Relaxed structures from a DFT study of interstitial B at the Si core of the basal 30° Shockley partial in SiC (P63mc)

They can include metastable forms and reference structures, such as a clean host or a free molecule. Learned potentials proposed many of the starting structures, and made any amorphous part.

The defect in the perfect supercell (BC448Si448, charge +3), relaxed in r2SCAN:
897
Lattice="18.6574 -20.1532 -1.5388 18.6574 20.1532 1.5388 0 0 12.3107" pbc="T T T"
Si 17.753 -17.623 0
C 17.769 -15.736 0
Si 15.985 -15.11 0
Si 21.318 -15.097 0
C 15.992 -13.226 0
C 21.323 -13.222 0
Si 14.212 -12.595 0
Si 19.542 -12.587 0
Si 24.879 -12.584 0
C 14.215 -10.701 0
C 19.546 -10.698 0
C 24.876 -10.697 0
Si 10.663 -10.083 0
Si 15.991 -10.075 0
Si 21.322 -10.07 0
Si 26.655 -10.071 0
C 10.662 -8.191 0
C 15.992 -8.188 0
C 21.322 -8.186 0
C 26.653 -8.186 0
Si 7.113 -7.579 -0.001
Si 12.441 -7.561 0
Si 17.769 -7.555 0
Si 23.099 -7.553 0
Si 28.43 -7.555 0
C 7.112 -5.675 -0.001
C 12.437 -5.664 0
C 17.768 -5.662 0
C 23.099 -5.661 0
C 28.43 -5.662 0
Si 5.337 -5.09 -0.008
Si 10.666 -5.047 -0.002
Si 15.993 -5.039 0
Si 21.322 -5.037 0
Si 26.652 -5.037 0
Si 31.98 -5.041 0
C 5.336 -3.181 -0.009
C 10.657 -3.151 0.001
C 15.99 -3.151 0
C 31.985 -3.151 0
C 21.322 -3.15 0
C 26.654 -3.15 0
Si 3.555 -2.631 0.002
Si 8.891 -2.532 -0.007
Si 14.218 -2.521 0
Si 19.546 -2.519 0
Si 24.875 -2.519 0
Si 30.203 -2.52 0
C 8.855 -0.63 0.005
C 14.211 -0.626 0.001
C 19.544 -0.625 0
C 24.877 -0.625 0
C 30.208 -0.625 0
C 35.53 -0.628 -0.003
Si 10.67 0.003 0.004
Si 15.994 -0.001 0
Si 21.323 -0.002 0
Si 26.652 -0.002 0
Si 31.978 -0.001 -0.001
C 3.64 -0.639 0.151
C 18.654 -18.263 1.539
Si 20.409 -17.599 1.55
C 15.104 -15.739 1.539
C 20.433 -15.727 1.542
Si 18.647 -15.102 1.54
C 13.327 -13.228 1.539
C 18.656 -13.223 1.539
C 23.988 -13.222 1.538
Si 16.876 -12.59 1.539
Si 22.211 -12.584 1.539
C 11.55 -10.703 1.539
C 16.88 -10.7 1.539
C 22.211 -10.698 1.539
Si 13.327 -10.079 1.539
Si 18.656 -10.072 1.539
Si 23.988 -10.069 1.539
C 7.998 -8.196 1.539
C 13.326 -8.189 1.539
C 18.657 -8.187 1.539
C 23.988 -8.186 1.539
C 29.319 -8.187 1.539
Si 9.776 -7.568 1.539
Si 15.105 -7.558 1.539
Si 20.434 -7.554 1.539
Si 25.765 -7.553 1.539
C 9.773 -5.664 1.539
C 15.102 -5.663 1.539
C 20.433 -5.662 1.539
C 25.765 -5.661 1.539
C 31.096 -5.663 1.539
Si 8 -5.068 1.539
Si 13.329 -5.042 1.539
Si 18.657 -5.038 1.539
Si 23.987 -5.037 1.539
Si 29.317 -5.039 1.539
C 13.323 -3.151 1.539
C 18.656 -3.15 1.539
C 29.319 -3.15 1.539
C 7.995 -3.15 1.539
C 23.988 -3.15 1.539
Si 6.218 -2.632 1.539
Si 11.554 -2.524 1.539
Si 16.882 -2.52 1.539
Si 22.211 -2.519 1.539
Si 27.54 -2.519 1.539
Si 32.865 -2.521 1.539
B 4.439 -0.74 1.539
C 0.842 -0.638 1.539
C 6.038 -0.641 1.539
C 11.542 -0.627 1.539
C 16.878 -0.625 1.539
C 22.211 -0.625 1.539
C 27.542 -0.625 1.539
C 32.871 -0.626 1.539
Si 8.04 0.024 1.539
Si 13.332 -0.001 1.539
Si 18.658 -0.002 1.539
Si 23.988 -0.002 1.539
Si 29.316 -0.001 1.539
Si 34.635 0.001 1.539
Si 2.488 0.107 1.539
C 2.65 1.925 1.539
C 7.974 1.884 1.539
C 13.324 1.886 1.539
C 18.656 1.887 1.539
C 23.988 1.887 1.539
C 29.319 1.887 1.539
C 34.648 1.887 1.539
Si 4.442 2.546 1.539
Si 9.787 2.525 1.539
Si 15.107 2.519 1.539
Si 20.434 2.517 1.539
Si 25.764 2.516 1.539
Si 31.091 2.519 1.539
C 4.443 4.418 1.539
C 9.768 4.412 1.539
C 15.102 4.413 1.539
C 20.433 4.412 1.539
C 25.765 4.412 1.539
C 31.096 4.413 1.539
Si 13.33 5.039 1.539
Si 18.657 5.034 1.539
Si 23.987 5.032 1.539
Si 29.316 5.035 1.539
Si 8.004 5.057 1.539
C 7.997 6.933 1.539
C 13.326 6.926 1.539
C 18.656 6.924 1.539
C 23.988 6.923 1.539
C 29.319 6.924 1.539
Si 22.211 7.549 1.539
Si 11.553 7.561 1.539
Si 16.88 7.553 1.539
Si 27.542 7.551 1.539
C 16.879 9.45 1.539
C 22.211 9.447 1.539
C 27.543 9.448 1.539
C 11.549 9.453 1.539
Si 13.327 10.076 1.539
Si 18.655 10.066 1.539
Si 23.989 10.061 1.538
C 13.326 11.964 1.539
C 18.655 11.96 1.539
C 23.989 11.958 1.538
Si 15.101 12.592 1.539
Si 20.43 12.575 1.536
C 15.104 14.489 1.539
C 20.431 14.479 1.535
Si 18.648 15.098 1.537
C 18.656 16.997 1.538
Si 16.868 17.627 1.538
C 3.64 -0.639 2.927
Si 17.756 -17.626 3.081
C 17.769 -15.738 3.078
Si 15.985 -15.111 3.078
Si 21.32 -15.096 3.081
C 15.992 -13.226 3.078
C 21.322 -13.22 3.078
Si 14.213 -12.595 3.078
Si 19.543 -12.587 3.078
Si 24.879 -12.585 3.079
C 14.215 -10.701 3.078
C 19.546 -10.699 3.078
C 24.876 -10.697 3.077
Si 10.663 -10.084 3.078
Si 15.991 -10.075 3.078
Si 21.322 -10.07 3.078
Si 26.655 -10.071 3.078
C 10.662 -8.191 3.078
C 15.992 -8.188 3.078
C 21.322 -8.187 3.078
C 26.653 -8.186 3.078
Si 7.112 -7.579 3.079
Si 12.441 -7.561 3.078
Si 17.769 -7.556 3.078
Si 23.099 -7.553 3.078
Si 28.43 -7.555 3.078
C 7.112 -5.675 3.079
C 12.437 -5.664 3.078
C 17.768 -5.662 3.078
C 23.099 -5.661 3.078
C 28.43 -5.662 3.078
Si 5.337 -5.09 3.086
Si 10.666 -5.047 3.08
Si 15.993 -5.039 3.078
Si 21.322 -5.037 3.078
Si 26.652 -5.037 3.078
Si 31.98 -5.041 3.078
C 5.335 -3.181 3.087
C 10.657 -3.151 3.077
C 15.99 -3.151 3.078
C 31.985 -3.151 3.078
C 21.322 -3.15 3.078
C 26.654 -3.15 3.078
Si 3.555 -2.631 3.076
Si 8.891 -2.532 3.085
Si 14.218 -2.521 3.078
Si 19.546 -2.519 3.078
Si 24.875 -2.519 3.078
Si 30.203 -2.52 3.078
C 8.855 -0.63 3.073
C 14.211 -0.626 3.077
C 19.544 -0.625 3.078
C 24.877 -0.625 3.078
C 30.208 -0.625 3.078
C 35.53 -0.628 3.08
Si 10.67 0.003 3.074
Si 15.994 -0.001 3.078
Si 21.323 -0.002 3.078
Si 26.652 -0.002 3.078
Si 31.978 -0.001 3.079
Si 37.277 0.009 3.09
C 5.34 1.925 3.091
C 10.656 1.886 3.078
C 15.99 1.887 3.078
C 21.322 1.887 3.078
C 26.654 1.887 3.078
C 31.984 1.887 3.078
Si 12.445 2.522 3.078
Si 17.77 2.518 3.078
Si 23.099 2.516 3.078
Si 28.428 2.517 3.078
Si 33.753 2.522 3.079
Si 7.131 2.554 3.091
C 7.111 4.427 3.078
C 12.436 4.413 3.078
C 17.767 4.412 3.078
C 23.099 4.412 3.078
C 28.431 4.412 3.078
Si 10.666 5.043 3.079
Si 15.993 5.036 3.078
Si 21.322 5.032 3.078
Si 26.652 5.033 3.078
Si 31.98 5.038 3.078
Si 5.335 5.057 3.08
C 10.661 6.927 3.077
C 15.991 6.925 3.078
C 21.322 6.923 3.078
C 26.654 6.923 3.078
Si 24.877 7.549 3.078
Si 8.888 7.567 3.078
Si 14.216 7.557 3.078
Si 19.545 7.55 3.078
Si 30.206 7.555 3.078
C 19.544 9.448 3.078
C 24.877 9.447 3.078
C 8.884 9.455 3.078
C 14.214 9.451 3.078
Si 10.662 10.08 3.078
Si 15.991 10.071 3.078
Si 21.321 10.062 3.078
Si 26.655 10.063 3.078
C 15.991 11.963 3.078
C 21.321 11.958 3.078
Si 12.437 12.596 3.078
Si 17.765 12.585 3.078
Si 23.099 12.57 3.078
C 17.768 14.486 3.078
C 23.1 14.477 3.078
Si 15.986 15.108 3.078
Si 21.312 15.063 3.078
C 15.992 17.001 3.078
C 21.312 16.973 3.078
Si 19.524 17.607 3.078
Si 5.419 0.106 3.225
Si 18.655 -20.151 4.62
C 18.662 -18.268 4.614
Si 20.427 -17.628 4.622
C 15.104 -15.74 4.617
C 20.438 -15.743 4.614
Si 18.653 -15.109 4.616
C 13.327 -13.228 4.617
C 18.659 -13.227 4.616
C 23.989 -13.221 4.617
Si 16.878 -12.593 4.617
Si 22.211 -12.585 4.618
C 11.551 -10.703 4.617
C 16.881 -10.701 4.616
C 22.211 -10.698 4.617
Si 13.327 -10.079 4.617
Si 18.656 -10.073 4.617
Si 23.988 -10.069 4.617
C 7.998 -8.195 4.618
C 13.327 -8.19 4.617
C 18.657 -8.188 4.617
C 23.988 -8.186 4.616
C 29.319 -8.187 4.616
Si 9.777 -7.567 4.618
Si 15.105 -7.558 4.617
Si 20.434 -7.554 4.617
Si 25.765 -7.553 4.617
C 9.774 -5.667 4.617
C 15.103 -5.663 4.617
C 20.433 -5.662 4.616
C 25.765 -5.661 4.616
C 31.096 -5.663 4.617
Si 8.004 -5.057 4.621
Si 13.329 -5.042 4.617
Si 18.657 -5.038 4.616
Si 23.987 -5.037 4.616
Si 29.317 -5.039 4.617
C 7.997 -3.157 4.618
C 13.324 -3.151 4.616
C 18.656 -3.15 4.616
C 29.319 -3.15 4.617
C 23.988 -3.15 4.616
Si 6.231 -2.547 4.63
Si 11.554 -2.524 4.618
Si 16.881 -2.52 4.617
Si 22.211 -2.519 4.617
Si 27.54 -2.519 4.617
Si 32.866 -2.521 4.617
C 0.909 -0.63 4.596
C 11.54 -0.627 4.613
C 16.878 -0.625 4.616
C 22.21 -0.625 4.617
C 27.543 -0.625 4.617
C 32.872 -0.626 4.618
Si 2.646 0.022 4.647
Si 8.027 0.01 4.637
Si 13.33 0 4.614
Si 18.658 -0.001 4.616
Si 23.987 -0.002 4.617
Si 29.317 -0.001 4.617
Si 34.637 0.001 4.62
C 2.678 1.884 4.598
C 7.999 1.891 4.62
C 13.324 1.887 4.616
C 18.656 1.887 4.616
C 23.988 1.887 4.617
C 29.319 1.887 4.617
C 34.649 1.887 4.617
Si 9.786 2.528 4.621
Si 15.107 2.519 4.616
Si 20.434 2.517 4.617
Si 25.764 2.516 4.617
Si 31.092 2.519 4.617
Si 4.444 2.555 4.638
C 4.442 4.427 4.619
C 9.773 4.416 4.618
C 15.102 4.413 4.616
C 20.433 4.412 4.617
C 25.765 4.412 4.617
C 31.096 4.413 4.617
Si 13.33 5.04 4.617
Si 18.657 5.034 4.617
Si 23.987 5.032 4.617
Si 29.317 5.035 4.617
Si 8.005 5.053 4.621
C 7.997 6.932 4.617
C 13.326 6.926 4.616
C 18.656 6.924 4.617
C 23.988 6.923 4.617
C 29.319 6.924 4.617
Si 22.211 7.549 4.617
Si 11.553 7.561 4.617
Si 16.88 7.553 4.617
Si 27.542 7.551 4.617
C 16.879 9.45 4.617
C 22.211 9.447 4.617
C 27.543 9.448 4.617
C 11.549 9.453 4.616
Si 13.327 10.075 4.616
Si 18.655 10.066 4.617
Si 23.989 10.061 4.617
C 13.326 11.964 4.617
C 18.655 11.96 4.617
C 23.989 11.958 4.618
Si 15.101 12.592 4.617
Si 20.43 12.575 4.619
C 15.104 14.489 4.617
C 20.431 14.479 4.62
Si 18.648 15.098 4.618
C 18.656 16.997 4.617
Si 16.868 17.627 4.618
C 6.242 -0.638 4.654
C 3.565 -0.63 6.137
Si 17.763 -17.63 6.155
C 17.772 -15.741 6.155
Si 15.988 -15.112 6.155
Si 21.324 -15.107 6.155
C 15.993 -13.228 6.155
C 21.323 -13.227 6.155
Si 14.213 -12.596 6.155
Si 19.544 -12.59 6.155
Si 24.88 -12.584 6.155
C 14.216 -10.702 6.155
C 19.546 -10.7 6.155
C 24.877 -10.697 6.155
Si 10.663 -10.083 6.156
Si 15.992 -10.076 6.155
Si 21.322 -10.07 6.155
Si 26.655 -10.07 6.155
C 10.662 -8.192 6.156
C 15.992 -8.189 6.155
C 21.322 -8.186 6.155
C 26.653 -8.186 6.155
Si 7.11 -7.572 6.156
Si 12.441 -7.562 6.156
Si 17.769 -7.556 6.155
Si 23.099 -7.553 6.155
Si 28.43 -7.555 6.155
C 7.108 -5.669 6.156
C 12.438 -5.665 6.156
C 17.768 -5.662 6.155
C 23.099 -5.661 6.155
C 28.43 -5.662 6.155
Si 5.335 -5.06 6.159
Si 10.667 -5.047 6.157
Si 15.993 -5.04 6.155
Si 21.322 -5.037 6.155
Si 26.652 -5.037 6.155
Si 31.981 -5.041 6.156
C 5.332 -3.158 6.157
C 10.662 -3.154 6.156
C 15.99 -3.151 6.155
C 31.985 -3.151 6.156
C 21.322 -3.15 6.155
C 26.654 -3.15 6.155
Si 3.561 -2.534 6.16
Si 8.895 -2.528 6.16
Si 14.218 -2.521 6.155
Si 19.546 -2.519 6.155
Si 24.875 -2.519 6.155
Si 30.204 -2.52 6.156
C 8.891 -0.628 6.16
C 14.211 -0.626 6.154
C 19.544 -0.625 6.155
C 24.876 -0.625 6.155
C 30.209 -0.625 6.156
C 35.548 -0.627 6.151
Si 5.338 0.011 6.181
Si 10.675 0.002 6.159
Si 15.994 -0.001 6.155
Si 21.323 -0.002 6.155
Si 26.652 -0.002 6.155
Si 31.98 -0.001 6.157
C 5.335 1.891 6.157
C 10.663 1.888 6.156
C 15.99 1.887 6.155
C 21.321 1.887 6.155
C 26.653 1.887 6.155
C 31.985 1.887 6.156
Si 7.118 2.534 6.161
Si 12.446 2.522 6.156
Si 17.77 2.518 6.155
Si 23.099 2.516 6.155
Si 28.428 2.517 6.155
Si 33.755 2.521 6.157
C 7.109 4.419 6.155
C 12.438 4.414 6.156
C 17.767 4.412 6.155
C 23.099 4.412 6.155
C 28.43 4.412 6.155
Si 10.668 5.044 6.157
Si 15.994 5.036 6.155
Si 21.322 5.032 6.155
Si 26.652 5.033 6.155
Si 31.98 5.038 6.156
Si 5.337 5.056 6.159
C 10.662 6.928 6.155
C 15.991 6.925 6.155
C 21.322 6.923 6.155
C 26.654 6.923 6.156
Si 24.877 7.549 6.156
Si 8.889 7.566 6.156
Si 14.217 7.557 6.155
Si 19.545 7.551 6.156
Si 30.206 7.555 6.156
C 19.545 9.448 6.156
C 24.877 9.447 6.156
C 8.885 9.455 6.155
C 14.214 9.451 6.155
Si 10.662 10.079 6.155
Si 15.991 10.072 6.155
Si 21.321 10.062 6.156
Si 26.655 10.065 6.156
C 15.991 11.963 6.156
C 21.322 11.958 6.157
Si 12.437 12.595 6.155
Si 17.765 12.587 6.156
Si 23.099 12.573 6.159
C 17.768 14.487 6.157
C 23.099 14.478 6.16
Si 15.986 15.108 6.156
Si 21.321 15.084 6.157
C 15.993 17 6.156
C 21.323 17.004 6.157
Si 19.535 17.621 6.154
Si 18.655 -20.151 7.691
C 18.662 -18.268 7.697
Si 20.427 -17.628 7.689
C 15.105 -15.74 7.694
C 20.438 -15.743 7.696
Si 18.653 -15.109 7.694
C 13.327 -13.228 7.694
C 18.659 -13.227 7.694
C 23.989 -13.221 7.693
Si 16.878 -12.593 7.694
Si 22.211 -12.585 7.693
C 11.551 -10.703 7.694
C 16.881 -10.701 7.694
C 22.211 -10.698 7.694
Si 13.327 -10.079 7.694
Si 18.656 -10.073 7.694
Si 23.988 -10.069 7.694
C 7.997 -8.193 7.694
C 13.327 -8.19 7.694
C 18.657 -8.188 7.694
C 23.988 -8.186 7.694
C 29.319 -8.188 7.694
Si 9.776 -7.566 7.694
Si 15.105 -7.558 7.694
Si 20.434 -7.554 7.694
Si 25.765 -7.553 7.694
C 9.773 -5.666 7.694
C 15.103 -5.664 7.694
C 20.433 -5.662 7.694
C 25.765 -5.661 7.694
C 31.096 -5.663 7.694
Si 8.002 -5.052 7.694
Si 13.33 -5.043 7.694
Si 18.657 -5.038 7.694
Si 23.987 -5.037 7.694
Si 29.317 -5.039 7.694
C 7.997 -3.154 7.694
C 13.326 -3.152 7.694
C 18.656 -3.15 7.694
C 29.319 -3.151 7.694
C 23.988 -3.15 7.694
Si 6.229 -2.531 7.694
Si 11.557 -2.523 7.694
Si 16.881 -2.52 7.694
Si 22.21 -2.519 7.694
Si 27.54 -2.519 7.694
Si 32.869 -2.521 7.694
C 0.896 -0.627 7.694
C 6.224 -0.63 7.694
C 11.552 -0.627 7.694
C 16.877 -0.625 7.694
C 22.21 -0.625 7.694
C 27.542 -0.625 7.694
C 32.88 -0.626 7.694
Si 2.656 0.005 7.694
Si 8.009 0.004 7.694
Si 13.334 0 7.694
Si 18.657 -0.001 7.694
Si 23.987 -0.002 7.694
Si 29.316 -0.001 7.694
Si 34.65 0 7.694
C 2.672 1.885 7.694
C 7.999 1.888 7.694
C 13.327 1.887 7.694
C 18.655 1.887 7.694
C 23.987 1.887 7.694
C 29.319 1.887 7.694
C 34.654 1.886 7.694
Si 4.445 2.535 7.694
Si 9.783 2.526 7.694
Si 15.108 2.519 7.694
Si 20.434 2.517 7.694
Si 25.764 2.516 7.694
Si 31.091 2.519 7.694
C 4.445 4.418 7.694
C 9.773 4.416 7.694
C 15.103 4.413 7.694
C 20.433 4.412 7.694
C 25.765 4.412 7.694
C 31.096 4.413 7.694
Si 8.004 5.05 7.694
Si 13.331 5.04 7.694
Si 18.657 5.034 7.694
Si 23.987 5.032 7.694
Si 29.316 5.035 7.694
C 7.997 6.931 7.694
C 13.326 6.926 7.694
C 18.656 6.924 7.694
C 23.988 6.923 7.694
C 29.319 6.924 7.694
Si 22.211 7.549 7.694
Si 11.553 7.561 7.694
Si 16.881 7.554 7.694
Si 27.542 7.551 7.694
C 22.211 9.448 7.695
C 27.543 9.448 7.695
C 11.55 9.453 7.694
C 16.88 9.451 7.694
Si 13.327 10.076 7.694
Si 18.656 10.068 7.694
Si 23.989 10.063 7.695
C 13.327 11.964 7.694
C 18.657 11.963 7.695
C 23.989 11.958 7.696
Si 15.101 12.592 7.695
Si 20.432 12.583 7.695
C 15.104 14.489 7.695
C 20.435 14.49 7.695
Si 18.653 15.105 7.694
C 18.662 17.002 7.693
Si 16.875 17.629 7.694
Si 17.756 -17.626 9.229
C 17.769 -15.738 9.232
Si 15.985 -15.111 9.232
Si 21.32 -15.096 9.229
C 15.992 -13.227 9.233
C 21.322 -13.22 9.232
Si 14.213 -12.595 9.233
Si 19.542 -12.587 9.232
Si 24.879 -12.585 9.232
C 14.215 -10.702 9.233
C 19.545 -10.699 9.233
C 24.876 -10.697 9.233
Si 10.663 -10.083 9.233
Si 15.991 -10.076 9.233
Si 21.322 -10.07 9.232
Si 26.654 -10.071 9.233
C 10.662 -8.192 9.233
C 15.992 -8.189 9.233
C 21.322 -8.187 9.233
C 26.653 -8.186 9.233
Si 7.11 -7.572 9.232
Si 12.441 -7.562 9.233
Si 17.769 -7.556 9.233
Si 23.099 -7.553 9.233
Si 28.43 -7.555 9.233
C 7.108 -5.669 9.233
C 12.438 -5.665 9.233
C 17.768 -5.662 9.233
C 23.099 -5.661 9.233
C 28.43 -5.662 9.233
Si 5.335 -5.059 9.23
Si 10.667 -5.047 9.232
Si 15.993 -5.04 9.233
Si 21.322 -5.037 9.233
Si 26.652 -5.037 9.233
Si 31.981 -5.041 9.233
C 5.332 -3.157 9.232
C 10.662 -3.154 9.233
C 15.99 -3.151 9.233
C 31.985 -3.151 9.232
C 21.322 -3.15 9.233
C 26.653 -3.15 9.233
Si 3.561 -2.534 9.228
Si 8.895 -2.528 9.229
Si 14.218 -2.521 9.233
Si 19.546 -2.519 9.233
Si 24.875 -2.519 9.233
Si 30.204 -2.52 9.232
C 8.891 -0.628 9.228
C 14.211 -0.626 9.235
C 19.544 -0.625 9.233
C 24.876 -0.625 9.233
C 30.209 -0.625 9.232
C 35.548 -0.627 9.237
Si 5.338 0.011 9.208
Si 10.675 0.002 9.23
Si 15.994 -0.001 9.234
Si 21.323 -0.002 9.233
Si 26.652 -0.002 9.233
Si 31.98 -0.001 9.231
C 5.334 1.891 9.231
C 10.663 1.888 9.232
C 15.99 1.887 9.233
C 21.321 1.887 9.233
C 26.653 1.887 9.233
C 31.985 1.887 9.232
Si 7.117 2.534 9.227
Si 12.446 2.522 9.232
Si 17.77 2.518 9.233
Si 23.099 2.516 9.233
Si 28.428 2.517 9.233
Si 33.755 2.521 9.232
C 7.109 4.419 9.233
C 12.438 4.414 9.233
C 17.767 4.412 9.233
C 23.099 4.412 9.233
C 28.43 4.412 9.233
Si 10.668 5.044 9.232
Si 15.993 5.037 9.233
Si 21.322 5.032 9.233
Si 26.652 5.033 9.233
Si 31.98 5.038 9.233
Si 5.337 5.056 9.229
C 10.662 6.928 9.233
C 15.991 6.925 9.233
C 21.322 6.923 9.233
C 26.654 6.923 9.233
Si 24.877 7.549 9.233
Si 8.889 7.566 9.232
Si 14.217 7.557 9.233
Si 19.545 7.551 9.233
Si 30.206 7.554 9.233
C 19.545 9.45 9.233
C 24.878 9.447 9.233
C 8.885 9.455 9.233
C 14.215 9.452 9.233
Si 10.662 10.079 9.233
Si 15.991 10.072 9.233
Si 21.322 10.065 9.233
Si 26.655 10.066 9.233
C 15.992 11.964 9.233
C 21.323 11.962 9.233
Si 12.437 12.596 9.233
Si 17.766 12.589 9.233
Si 23.1 12.581 9.233
C 17.77 14.49 9.233
C 23.1 14.485 9.233
Si 15.988 15.11 9.233
Si 21.325 15.101 9.233
C 15.996 17.002 9.233
C 21.327 17.003 9.233
Si 19.543 17.627 9.233
C 3.565 -0.63 9.252
C 6.242 -0.638 10.734
Si 2.645 0.022 10.741
C 18.654 -18.263 10.771
Si 20.409 -17.599 10.761
C 15.104 -15.739 10.772
C 20.433 -15.727 10.769
Si 18.647 -15.102 10.77
C 13.327 -13.228 10.772
C 18.656 -13.223 10.772
C 23.988 -13.221 10.772
Si 16.876 -12.59 10.772
Si 22.21 -12.584 10.771
C 11.55 -10.703 10.772
C 16.88 -10.7 10.772
C 22.211 -10.698 10.772
Si 13.327 -10.079 10.772
Si 18.656 -10.072 10.772
Si 23.988 -10.069 10.772
C 7.998 -8.195 10.771
C 13.327 -8.189 10.772
C 18.657 -8.187 10.772
C 23.988 -8.186 10.772
C 29.319 -8.187 10.772
Si 9.777 -7.567 10.771
Si 15.105 -7.558 10.772
Si 20.434 -7.554 10.772
Si 25.765 -7.553 10.772
C 9.774 -5.667 10.771
C 15.102 -5.663 10.772
C 20.433 -5.662 10.772
C 25.765 -5.661 10.772
C 31.096 -5.663 10.772
Si 8.004 -5.057 10.768
Si 13.329 -5.042 10.772
Si 18.657 -5.038 10.772
Si 23.987 -5.037 10.772
Si 29.317 -5.039 10.772
C 7.997 -3.156 10.771
C 13.324 -3.151 10.773
C 18.656 -3.15 10.772
C 29.319 -3.15 10.771
C 23.988 -3.15 10.772
Si 6.231 -2.547 10.758
Si 11.554 -2.524 10.771
Si 16.881 -2.52 10.772
Si 22.211 -2.519 10.772
Si 27.54 -2.519 10.771
Si 32.866 -2.521 10.771
C 0.909 -0.63 10.792
C 11.54 -0.627 10.775
C 16.878 -0.625 10.772
C 22.21 -0.625 10.772
C 27.543 -0.625 10.771
C 32.872 -0.626 10.77
Si 8.027 0.01 10.752
Si 13.33 0 10.774
Si 18.658 -0.001 10.772
Si 23.987 -0.002 10.772
Si 29.317 -0.001 10.771
Si 34.637 0.001 10.768
C 2.678 1.884 10.79
C 7.999 1.891 10.769
C 13.324 1.887 10.773
C 18.656 1.887 10.772
C 23.988 1.887 10.772
C 29.319 1.887 10.771
C 34.649 1.887 10.771
Si 9.786 2.528 10.767
Si 15.107 2.519 10.772
Si 20.434 2.517 10.772
Si 25.764 2.516 10.772
Si 31.092 2.519 10.771
Si 4.444 2.555 10.75
C 4.442 4.427 10.769
C 9.773 4.416 10.771
C 15.102 4.413 10.772
C 20.433 4.412 10.772
C 25.765 4.412 10.772
C 31.096 4.413 10.772
Si 13.33 5.04 10.772
Si 18.658 5.034 10.772
Si 23.987 5.032 10.772
Si 29.317 5.035 10.772
Si 8.005 5.053 10.767
C 7.997 6.932 10.771
C 13.326 6.926 10.772
C 18.656 6.924 10.772
C 23.988 6.923 10.772
C 29.32 6.924 10.772
Si 22.211 7.549 10.771
Si 11.553 7.561 10.772
Si 16.881 7.554 10.772
Si 27.542 7.551 10.772
C 22.211 9.448 10.771
C 27.543 9.448 10.771
C 11.549 9.453 10.772
C 16.88 9.451 10.772
Si 13.327 10.076 10.772
Si 18.656 10.068 10.772
Si 23.989 10.063 10.771
C 13.326 11.964 10.772
C 18.657 11.963 10.772
C 23.989 11.958 10.771
Si 15.101 12.592 10.771
Si 20.432 12.583 10.771
C 15.104 14.489 10.771
C 20.435 14.49 10.771
Si 18.653 15.105 10.772
C 18.662 17.002 10.773
Si 16.875 17.629 10.772
Si 5.418 0.106 12.164
Si 37.278 0.009 12.298
C 5.34 1.925 12.297
C 10.656 1.886 12.311
C 15.99 1.887 12.311
C 21.322 1.887 12.311
C 26.654 1.887 12.311
C 31.984 1.887 12.31
Si 12.445 2.522 12.311
Si 17.77 2.518 12.311
Si 23.099 2.516 12.311
Si 28.428 2.517 12.311
Si 33.753 2.522 12.31
Si 7.131 2.554 12.298
C 7.111 4.427 12.31
C 12.436 4.413 12.311
C 17.767 4.412 12.311
C 23.099 4.412 12.311
C 28.431 4.412 12.311
Si 10.666 5.043 12.309
Si 15.993 5.036 12.311
Si 21.322 5.033 12.311
Si 26.652 5.033 12.311
Si 31.98 5.038 12.311
Si 5.335 5.057 12.308
C 10.661 6.927 12.311
C 15.991 6.925 12.311
C 21.322 6.923 12.31
C 26.654 6.923 12.311
Si 24.877 7.549 12.31
Si 8.888 7.567 12.31
Si 14.216 7.557 12.311
Si 19.545 7.551 12.31
Si 30.206 7.555 12.311
C 19.545 9.448 12.31
C 24.877 9.447 12.31
C 8.885 9.455 12.31
C 14.214 9.451 12.311
Si 10.662 10.08 12.311
Si 15.991 10.072 12.311
Si 21.322 10.062 12.31
Si 26.655 10.065 12.31
C 15.991 11.963 12.31
C 21.322 11.958 12.309
Si 12.437 12.596 12.31
Si 17.765 12.587 12.31
Si 23.099 12.573 12.307
C 17.768 14.487 12.309
C 23.099 14.478 12.306
Si 15.986 15.108 12.31
Si 21.321 15.084 12.309
C 15.993 17 12.309
C 21.323 17.004 12.309
Si 19.536 17.621 12.312
